{"formula": "MgSb2Se4", "sg": "C2/m", "xc": "r²SCAN+rVV10", "shear modulus of elasticity [GPa]": 12, "modulus of elasticity in tension [GPa]": 32}
{"formula": "La2SnSe", "sg": "I4_1/amd", "case": "temperature: 300, mass of: La, mass: 300.0", "xc": "Boltzmann equation in r²SCAN, with La's mass set to 300", "mean phonon Γ/ω at 300 K (r2SCAN BTE, atomic mass of one species altered) [%]": 1.09, "off-diagonal share of the phonon thermal conductivity at 300 K from r2SCAN Boltzmann transport with one atomic species assigned a different mass [%]": 1.95, "four-phonon scattering fraction for heat-carrying modes at 300 K from the Boltzmann transport equation with r2SCAN and an altered atomic mass for one element [%]": 7.3, "κ-weighted median phonon MFP at 300 K with mass substitution on one element (Boltzmann transport, r2SCAN meta-GGA) [nm]": 60.3}